DFT results

r²SCAN predicts that Si diffusion along the Σ11 (113)[1-10] symmetric tilt grain boundary in bcc Mo (remark: this method missed its lab check) has a segregation energy from the energetically most favorable site in bulk molybdenum (negative if exothermic) of -1.39 eV.